Calculations on Pb$_{5}$Sb$_{2}$OTe (P4/mmm) with PBEsol yield a DOS within ~0.2 eV of E$_{F}$ of 0.178 states/eV per atom, a polycrystalline shear modulus in the Voigt-Reuss-Hill approximation of 20.51 GPa, a Young's modulus (Voigt–Reuss–Hill average) of 54.26 GPa, an elastic tensor component C$_{11}$ of 93.35 GPa, an elastic tensor component C$_{12}$ of 32.59 GPa and an elastic tensor component C$_{13}$ of 23.61 GPa.
Calculations on ZrHfSe$_{2}$Te$_{2}$ (Cm) with r²SCAN+D3(BJ)-ATM yield a DOS within ~0.2 eV of E$_{F}$ of 0.096 states/eV per atom.
Calculations on AgCuIn intermetallic (I4mm) (biaxially strained by -4.5% in the (100) plane, cell otherwise fixed) with WC yield a DOS within ~0.2 eV of E$_{F}$ of 0.228 states/eV per atom, a mean carrier speed at the Fermi energy of 12.20 10⁵ m/s, an elastic strain energy of 53.34 meV/atom and a half-trace of the in-plane stress tensor (compression negative) of -12.80 GPa.
Calculations on GaIn$_{3}$N$_{2}$As$_{2}$ (P3m1) with vdW-DF yield a DOS within ~0.2 eV of E$_{F}$ of 0.109 states/eV per atom.
With TM, we obtain for Ru$_{3}$Ni intermetallic (P$\bar{6}$m2) a DOS within ~0.2 eV of E$_{F}$ of 0.956 states/eV per atom and a mean carrier speed at the Fermi energy of 4.051 10⁵ m/s.
With PBEsol, we obtain for Zn2Al (C2/m) (on the lattice of Au2Al) a DOS within ~0.2 eV of E$_{F}$ of 0.334 states/eV per atom.
Calculations on the cobalt niobium silicide Co$_{2}$NbSi$_{2}$ (I4/mmm) ((100) plane strained biaxially by +1.6%) with PBEsol yield a DOS within ~0.2 eV of E$_{F}$ of 0.508 states/eV per atom, an elastic strain energy of 7.457 meV/atom and a half-trace of the in-plane stress tensor (compression negative) of 5.821 GPa.
With HSE06, we obtain for the zirconium ruthenium carbide ZrRuC (P$\bar{6}$2m) a DOS within ~0.2 eV of E$_{F}$ of 0.416 states/eV per atom.